Simulation summary

Compound	Symmetry	Case	Theory	Seebeck coefficient at 300 K and a carrier concentration of 1e+18 cm⁻³ [uV/K]	Seebeck coefficient at 300 K and a carrier concentration of 1e+19 cm⁻³ [uV/K]	Seebeck coefficient at 300 K and a carrier concentration of 1e+20 cm⁻³ [uV/K]	Seebeck coefficient at 300 K and a carrier concentration of 1e+21 cm⁻³ [uV/K]
CaAlSiH	P3m1	electrons	HSE06 + SOC	-539	-342	-152	-32
Ta3O6N	Cm, #8	free holes	HSE06 + SOC	660	462	265	72